Relaxed structures from a DFT study of B on Mg's site in Mg3CdTe4 (P-43m)

They can include metastable forms and reference structures, such as a clean host or a free molecule. Learned potentials proposed many of the starting structures, and made any amorphous part.

A periodic cell (BCd6Mg17Te24, net moment 1 μB), relaxed in DD-RSH-CAM:
48
Lattice="6.4584 -6.4584 6.4584 6.4584 -6.4584 -6.4584 6.4584 12.9167 0" pbc="T T T"
Cd 6.474 -6.402 -6.385
Te 11.282 -1.645 -4.817
Te 8.068 1.641 -4.797
Te 11.305 4.809 -4.798
Te 7.898 -4.637 -4.612
Mg 9.621 -6.411 -3.221
B 6.466 -3.235 -3.211
Mg 9.609 -0.078 -3.235
Mg 12.95 3.183 -3.229
Mg 9.769 6.528 -3.232
Te 5.038 -4.637 -1.818
Te 7.891 -1.838 -1.818
Te 14.562 -1.655 -1.655
Te 11.251 1.583 -1.669
Te 8.127 4.861 -1.671
Te 8.138 -8.137 -1.614
Te 11.287 -4.86 -1.615
Te 1.639 -1.6 -1.608
Te 4.779 1.67 -1.606
Cd 6.491 -6.409 -0.076
Mg 9.617 -3.253 -0.069
Mg 3.311 -3.217 -0.071
Cd 6.431 -0.068 -0.081
Mg 16.144 -3.234 0.017
Cd 12.923 -0.008 -0.009
Mg 9.692 3.225 -0.032
Cd 6.463 6.461 -0.015
Mg 9.77 -9.688 0.074
Cd 12.901 -6.52 0.067
Mg 3.149 3.231 0.077
Te 11.23 -1.651 1.583
Te 8.08 1.596 1.567
Te 14.558 1.645 1.647
Te 11.3 4.852 1.576
Te 8.153 8.101 1.583
Te 8.126 -4.855 1.652
Te 4.794 -1.612 1.653
Te 11.474 -8.277 1.833
Mg 9.761 -6.513 3.235
Mg 6.463 -3.232 3.22
Mg 12.882 -3.195 3.234
Mg 9.678 0.003 3.206
Mg 6.463 3.185 3.214
Mg 12.919 3.269 3.225
Mg 9.704 6.45 3.212
Te 4.834 -4.827 4.826
Te 8.091 -1.634 4.824
Te 11.273 1.648 4.805
